Computed values

At the transition-state theory on ωB97M-V//r2SCAN+rVV10 level, the reaction Hf(OtBu)4 → Hf(OtBu)3* + OtBu* (Hf(OtBu)4 = tetrakis(tert-butoxo)hafnium) on bare amorphous HfO2 (1.19 nm² cell, gas at 10 Pa) (remark: r2SCAN+rVV10 missed its lab check on sticking probabilities; crowded by its periodic images; one patch of a glass that a learned potential made) shows an Arrhenius activation energy of the reaction from the adsorbed state at 250 °C of 0.50 eV, a log10 of the rate constant from the adsorbed state in s⁻¹ at 250 °C of 7.7, a decadic logarithm of the reverse reaction rate constant, k in s⁻¹, at 250 °C of 7.2 and a log₁₀ of the forward reaction rate per surface site (s⁻¹) at 250 °C, back reaction ignored of 4.0.
At the transition-state theory on r2SCAN+rVV10 level, the reaction [C6H6N]* + ZnEt2 → Et* + [C6H6N]ZnEt (ZnEt2 = diethylzinc) at a full inhibitor layer of aniline (bound by aniline → C6H6N* + ½ H2; 4.5 per nm²) on pristine (100) surface of TiN (1.78 nm² surface unit cell, gas-phase pressure of 10 Pa) (remark: not checked against measurements; from a constrained structure, not a true saddle; with estimated vibrations) shows an Arrhenius activation energy of the reaction from the adsorbed state at 250 °C of 1.88 eV, a base-10 logarithm of the Arrhenius A factor for reaction from the adsorbed precursor state in s⁻¹ at 250 °C of 13.3, a log10 of the rate constant from the adsorbed state in s⁻¹ at 250 °C of -4.7, a decadic logarithm of the reverse reaction rate constant, k in s⁻¹, at 250 °C of 12.6 and a decadic logarithm of the reaction probability per incident molecule at 250 °C of -18.0.
At the transition-state theory on r2SCAN+rVV10 level, the reaction MoO2Cl2 → MoO2Cl* + Cl* at a full inhibitor layer of (dimethylamino)trimethylsilane (bound by SiMe3(NMe2) → SiC5H14N* + ½ H2; 1.9 per nm²) on clean Cu(110) (1.08 nm² surface unit cell, gas-phase pressure of 10 Pa) (remark: not checked against measurements; from a constrained structure, not a true saddle; the top may be a constrained point on the way into the layer; with estimated vibrations) shows an Arrhenius activation energy of the reaction from the adsorbed state at 400 °C of 1.13 eV, a base-10 logarithm of the Arrhenius A factor for reaction from the adsorbed precursor state in s⁻¹ at 400 °C of 13.6, a log10 of the rate constant from the adsorbed state in s⁻¹ at 400 °C of 5.1, a decadic logarithm of the reverse reaction rate constant, k in s⁻¹, at 400 °C of 2.6 and a log₁₀ of the forward reaction rate per surface site (s⁻¹) at 400 °C, back reaction ignored of 4.0.
At the transition-state theory on HSE06-D3(BJ)//r2SCAN+rVV10 level, the reaction O-H* + Ir(MeCp)(chd) → O-Ir(chd)* + MeCpH (Ir(MeCp)(chd) = (1,3-cyclohexadiene)(methylcyclopentadienyl)iridium) on amorphous SiO2 surface bearing 4.1 OH groups per nm² (1.45 nm² surface unit cell, gas-phase pressure of 10 Pa) (remark: r2SCAN+rVV10 missed its lab check on sticking probabilities; a lower path may exist; one patch of a glass that a learned potential made; the slab has a lower form) shows an Arrhenius activation energy of the reaction from the adsorbed state at 250 °C of 1.85 eV, a log10 of the rate constant from the adsorbed state in s⁻¹ at 250 °C of -4.7, a decadic logarithm of the reverse reaction rate constant, k in s⁻¹, at 250 °C of 3.8 and a decadic logarithm of the reaction probability per incident molecule at 250 °C of -12.4.
At the transition-state theory on r2SCAN+rVV10 level, the reaction N-H* + Ru(EtCp)2 → N-Ru(EtCp)* + EtCpH (Ru(EtCp)2 = bis(ethylcyclopentadienyl)ruthenium) at a full inhibitor layer of phenol (bound by phenol → C6H5O* + H*; 1.7 per nm²), less one molecule per cell, on a-Si3N4 slab terminated by NH2 (4.3 nm⁻²) and NH (4.3 nm⁻²) (1.16 nm² surface unit cell, gas-phase pressure of 10 Pa) (remark: not checked against measurements; an unconfirmed saddle; its edge-sharing tetrahedra may be unusually reactive; one patch of a glass that a learned potential made; the slab has a lower form; with estimated vibrations) shows an Arrhenius activation energy of the reaction from the adsorbed state at 250 °C of 2.34 eV, a base-10 logarithm of the Arrhenius A factor for reaction from the adsorbed precursor state in s⁻¹ at 250 °C of 12.9, a log10 of the rate constant from the adsorbed state in s⁻¹ at 250 °C of -9.6, a decadic logarithm of the reverse reaction rate constant, k in s⁻¹, at 250 °C of 9.1 and a decadic logarithm of the reaction probability per incident molecule at 250 °C of -20.6.
At the transition-state theory on optB88-vdW//r2SCAN+rVV10 level, the reaction Mo(CO)6 → Mo(CO)5* + CO on θ-TaN(0001), with a full layer of NH in the places of the next N (0.89 nm² cell, gas at 10 Pa) (remark: r2SCAN+rVV10 missed its lab check on sticking probabilities; a structure isn't fully relaxed; its electronic state is in doubt) shows an Arrhenius activation energy of the reaction from the adsorbed state at 250 °C of 1.28 eV, a log10 of the rate constant from the adsorbed state in s⁻¹ at 250 °C of 1.6 and a decadic logarithm of the reaction probability per incident molecule at 250 °C of -10.9.
At the transition-state theory on rev-vdW-DF2//r2SCAN+rVV10 level, the reaction SiH2(NEt2)2 → SiH(NEt2)2* + H* (SiH2(NEt2)2 = bis(diethylamino)silane) at a full inhibitor layer of aniline (bound by aniline → C6H6N* + ½ H2; 2.7 per nm²) on clean W(110) (1.48 nm² surface unit cell, gas-phase pressure of 10 Pa) (remark: not checked against measurements; from a constrained structure, not a true saddle; the top may be a constrained point on the way into the layer; with estimated vibrations) shows an Arrhenius activation energy of the reaction from the adsorbed state at 250 °C of 0.62 eV, a log10 of the rate constant from the adsorbed state in s⁻¹ at 250 °C of 6.3, a decadic logarithm of the reverse reaction rate constant, k in s⁻¹, at 250 °C of 9.8 and a decadic logarithm of the reaction probability per incident molecule at 250 °C of -6.3.
According to transition-state theory on rev-vdW-DF2//r2SCAN+rVV10, the reaction O-H* + Ru(EtCp)2 → O-Ru(EtCp)* + EtCpH (Ru(EtCp)2 = bis(ethylcyclopentadienyl)ruthenium) at a full inhibitor layer of 3-hexyne (bound by hexyne + H* → C6H11*; 2.7 per nm²), less one molecule per cell, on OH-terminated a-WO3 (4.1 OH/nm²) as a model for tungsten native oxide (1.46 nm² surface unit cell, gas-phase pressure of 10 Pa) (remark: not checked against measurements; from a constrained structure, not a true saddle; one patch of a glass that a learned potential made; with estimated vibrations) has an Arrhenius activation energy of the reaction from the adsorbed state at 250 °C of 2.08 eV, a log10 of the rate constant from the adsorbed state in s⁻¹ at 250 °C of -6.9 and a decadic logarithm of the reaction probability per incident molecule at 250 °C of -18.5.
According to transition-state theory on optB88-vdW//r2SCAN+rVV10, the reaction [C4H9S]* + TiI4 → I* + [C4H9S]TiI3 at a full inhibitor layer of butanethiol (bound by BuSH → C4H9S* + ½ H2; 5.7 per nm²) on clean Ru(0001) (1.57 nm² surface unit cell, gas-phase pressure of 10 Pa) (remark: not checked against measurements; a higher saddle may lie on the way; an inhibitor lifts off the surface, over an unknown barrier; from a constrained structure, not a true saddle; includes a rearrangement of the surface; the top may be a constrained point on the way into the layer; with estimated vibrations) has an Arrhenius activation energy of the reaction from the adsorbed state at 400 °C of 2.77 eV, a log10 of the rate constant from the adsorbed state in s⁻¹ at 400 °C of -8.4, a decadic logarithm of the reverse reaction rate constant, k in s⁻¹, at 400 °C of 1.7 and a decadic logarithm of the reaction probability per incident molecule at 400 °C of -20.0.
According to transition-state theory on optB88-vdW//r2SCAN+rVV10, the reaction MoO2Cl2 → MoOCl2* + O* at a full inhibitor layer of aniline (bound by aniline → C6H6N* + H*; 2.7 per nm²), less one molecule per cell, on unpassivated (010)-oriented NiSi (Pnma axes, with b the smallest lattice constant) (1.13 nm² surface unit cell, gas-phase pressure of 10 Pa) (remark: not checked against measurements; the slab has a lower form; with estimated vibrations) has an Arrhenius activation energy of the reaction from the adsorbed state at 400 °C of 0.67 eV, a log10 of the rate constant from the adsorbed state in s⁻¹ at 400 °C of 8.2, a decadic logarithm of the reverse reaction rate constant, k in s⁻¹, at 400 °C of 11.6 and a log₁₀ of the forward reaction rate per surface site (s⁻¹) at 400 °C, back reaction ignored of 4.2.
According to transition-state theory on rev-vdW-DF2//r2SCAN+rVV10, the reaction O-H* + MoF6 → O-MoF5* + HF on hydroxylated rutile SnO2(110), with 4.7 terminal OH and 4.7 bridging OH per nm² (1.29 nm² cell, gas at 10 Pa) (remark: this method missed its lab check on sticking probabilities; a lower path may exist; a proton moves first, over the path's highest saddle; includes a surface proton's move; other bonds change too; sensitive to the slab's thickness) has an Arrhenius activation energy of the reaction from the adsorbed state at 250 °C of 0.25 eV and a log10 of the rate constant from the adsorbed state in s⁻¹ at 250 °C of 11.1.
According to transition-state theory on HSE06-D3(BJ)//r2SCAN+rVV10, the reaction O-H* + Ru(tmm)(CO)3 → O-Ru(CO)3(tmm·H)* (Ru(tmm)(CO)3 = tricarbonyl(trimethylenemethane)ruthenium) at a full inhibitor layer of butylphosphonic acid (bound by BuPO3H2 → PC4H10O3* + H*; 2.8 per nm²) on OH-covered wurtzite CoO(0001) (5.7 bridging OH/nm²) as a model for the native oxide on Co (1.40 nm² surface unit cell, gas-phase pressure of 10 Pa) (remark: not checked against measurements; a higher saddle may lie on the way; a surface atom is drawn up, over an unknown barrier; an unconfirmed saddle; other bonds change too; the true top may be higher; with estimated vibrations) has an Arrhenius activation energy of the reaction from the adsorbed state at 250 °C of 1.10 eV, a log10 of the rate constant from the adsorbed state in s⁻¹ at 250 °C of 2.3 and a log₁₀ of the forward reaction rate per surface site (s⁻¹) at 250 °C, back reaction ignored of -6.2.